{"formula": "an O vacancy near the interface of amorphous HfO2 on monolayer WS2", "case": "5.1 Å into the amorphous HfO2 from interface 2, at a site bonded to 3 Hf", "xc": "HSE06+D3(BJ)", "remark": "one site in one model; one charge is only metastable; the defect moves or rebonds away from this site; not converged with the cell's size; a lower structure may be missing; this method missed its lab check", "ε(+2/0) − E_VBM, a-HfO2 [eV]": 5.09, "trap level (+2/0) below E_C of a-HfO2 [eV]": 0.47}
{"formula": "Ru(tmm)(CO)3 adsorbed on Al-terminated RuAl(100) precovered with 3.1 CH3CH(CH2)CH3 per nm²", "case": "1.61 nm² cell, tmm: trimethylenemethane", "xc": "rev-vdW-DF2", "remark": "this method missed its lab check on clean surfaces", "binding energy to the surface (negative if bound) [eV]": -0.99, "ΔE_ads relative to the clean surface (positive = weaker adsorption) [eV]": 0.54}
{"formula": "bixbyite In2O3", "sg": "Ia-3", "case": "In-site Os (Os_In), at the In site with 6 O neighbors (average distance 2.18 Å), spin moment 3 μB in the +2 charge state and 2 μB in the +1 charge state", "xc": "DFT (r2SCAN)", "remark": "the host also self-traps holes; from an extrapolated curve; such barriers missed their lab check, and real ones can be far lower", "hole capture barrier from Marcus theory (initial charge state +1) [eV]": 0.38}
{"formula": "reaction Zr(CH3CH(CH2)CH3)Br3* → Zr(CH3C(CH2)CH3)Br3* + H* on Al-terminated D023-ZrAl3(110)", "xc": "rev-vdW-DF2", "remark": "this method missed its lab check; the barrier may be too low, as DFT didn't follow the whole path", "activation energy (E_a) relative to the adsorbed reactant state [eV]": 0.53}
{"formula": "Pt diffusion in fcc Ir (bulk)", "xc": "RPBE", "remark": "the same calculation in r2SCAN missed its lab check", "energy difference between substitutional Pt and the most stable state of Pt there [eV]": 0.00, "ΔE(Pt_Ir–V_Ir) vs. the lowest-energy Pt configuration there [eV]": 1.42}
{"formula": "MgO", "sg": "Fm-3m", "case": "Mg-site Tc (Tc_Mg), charge +3, spin 1, about D4h symmetry, nucleus: Mg with 6 O at 2.03 to 2.18 Å, 3.06 Å from the atom with the most spin, mean of 8 alike", "xc": "r2SCAN on HSE06 geometries", "remark": "the isotropic part lacks core polarization", "A_iso(²⁵Mg) [MHz]": -1.15, "anisotropic ²⁵Mg hyperfine coupling constant b (A∥ = a + 2b) [MHz]": -0.21}
{"formula": "gas-phase dissociative ionization e⁻ + Hf(NMe2)2(NEtMe) → Hf(NMe2)(NEtMe) + NMe2⁺ (rearranged) + 2 e⁻", "xc": "r2SCAN-D4//ωB97X-D3(BJ)", "remark": "not checked against measurements", "thermodynamic threshold energy at 0 K [eV]": 10.05}
{"formula": "the reaction SiH2I2* → SiH2I* + I* on Si-terminated Mo3Si(110) precovered with 3.0 CO per nm²", "case": "1.35 nm² cell", "xc": "rev-vdW-DF2", "remark": "this method missed its lab check on clean surfaces' barriers; it may split as it lands", "activation energy (E_a) relative to the adsorbed reactant state [eV]": 0.16}
{"formula": "Hf2Si2O5N2 with an amorphous structure", "case": "one He atom, at rest in the deepest energy well of a single cell, centered 2.75 Å from the closest atom of the undisturbed matrix, with a closest contact of 2.76 Å between He and O", "xc": "r2SCAN+rVV10", "remark": "a learned potential made the glass", "net atomic charge on He (Bader) [e]": -0.01, "Δr_max of the host atoms [Å]": 0.01, "host strain energy [eV]": 0.00}
{"formula": "LaF3(0001)", "case": "ligand transfer F* + AlCl(CH3)2 → CH3* + AlFCl(CH3), which hands CH3 to a top La atom (originally bonded to 9 F; already with 2 CH3 in place of as many F), 1.33 nm² supercell", "xc": "ωB97M-V//r2SCAN+rVV10", "remark": "not checked against measurements; the ligand ends on another atom", "overall reaction energy, separated reactants to separated products [eV]": 1.00, "desorption energy (E_des) of the gas-phase product [eV]": 2.00}
{"formula": "3C-SiC", "case": "Fe at an interstitial site (Fe_i), in the most stable geometry along its diffusion pathway", "xc": "DFT (r2SCAN)", "remark": "not checked against measurements", "relaxation volume ΔV_rel of the +2 charge state, Fermi energy at the valence band edge [Å3]": 6.4, "relaxation volume at charge +2, Fermi level at the bottom of the conduction band [Å3]": 5.5}
{"formula": "freestanding (110) film of cubic-phase CeO2 (fluorite, space group Fm-3m) with a thickness of 8 cation layers", "case": "HCl adsorbed on both faces, 2 per 42 Å² on each", "xc": "r2SCAN+rVV10", "remark": "not checked against measurements; sensitive to the arrangement of H", "eff. coordination no., cation layer 7 from the higher-vacuum-level side": 7.7, "eff. coordination no., cation layer 8 from the higher-vacuum-level side": 6.6}
{"formula": "C", "sg": "Fd-3m", "case": "Co on C's site at the 90° Shockley partial, Burgers vector 1/6⟨112⟩, line along ⟨110⟩, glide plane (111), core structure: glide set, with the double-period reconstruction, one defect per 10.1 Å of line", "xc": "HSE06 on r2SCAN geometries", "remark": "not checked against measurements", "stable q (core site, E_F − E_V = E_g/2) [e]": 0.00, "lowest-formation-energy charge state in the bulk crystal, E_F at midgap [e]": 0.00, "core-site defect level (+1/0) above bulk E_v [eV]": 0.81, "core-site defect level (0/-1) above bulk E_v [eV]": 2.81, "core-site defect level (-1/-2) above bulk E_v [eV]": 3.05, "(+1/0) transition level above the bulk valence band maximum for the defect in bulk material [eV]": 1.86}
{"formula": "non-polar orthorhombic (Pbcn) Hf0.5Zr0.5O2 with Ge on 3.12% of the cation sites and Ti on 3.12% of the cation sites", "case": "stress-free, one quasi-random Hf15Zr15GeTiO64 cell", "xc": "DFT (PBEsol)", "remark": "not checked against measurements", "E − E_Pca2_1 [meV per formula unit]": 55.7}
{"formula": "VN", "sg": "P-6m2", "case": "Ga diffusion by exchange with a vacancy, substitutional on the N site, paired with V_N", "xc": "optB86b-vdW on r2SCAN geometries", "remark": "the same calculation in r2SCAN missed its lab check; a structure wasn't relaxed in its final electronic state; an upper bound", "diffusion activation energy at constant vacancy concentration [eV]": 2.69}
{"formula": "reaction Ru(CH2CHCHCH2)(PhEt)* → Ru(PhEt)* + CH2CHCHCH2* on Ru(0001) precovered with 7.5 NH per nm²", "case": "1.59 nm² cell, PhEt: ethylbenzene", "xc": "harmonic transition-state theory on optB88-vdW//rev-vdW-DF2", "remark": "the same calculation in rev-vdW-DF2 missed its lab check on clean surfaces' barriers; the layer has a lower arrangement that the search missed; the barrier may be far too high, as the path may not begin at the reactant's lowest pose; a lower path may have been missed; only an estimate, as no saddle converged; may be too fast, as any rise to the separated fragments isn't counted", "base-10 logarithm of the reaction probability per incident gas molecule at 300 °C, if not blocked by the layer": -4.1}